- Ba2CaNbO5(OH) (Cm): r2SCAN density 5.34 g/cm^3, cohesive energy of the solid 5.82 eV per atom
- α-As2Te3 (C2/m): G₀W₀@r2SCAN (with r2SCAN's spin-orbit coupling added) computed min. direct gap (G0W0, incl. SOC) 0.70 eV, computed E_g,dir − E_g (G0W0+SOC) 0.03 eV